With r2SCAN+rVV10, we obtain for ZrSiTe4 (Cmc21) an average phonon frequency of the Zr atoms of 174 cm^-1, an average phonon frequency of the Si atoms of 276 cm^-1 and an average phonon frequency of the Te atoms of 105 cm^-1.

Calculations on monoclinic Pd7Se2 (P2_1/c, no. 14) with r²SCAN yield an average phonon frequency of the Pd atoms of 113 cm^-1 and an average phonon frequency of the Se atoms of 157 cm^-1.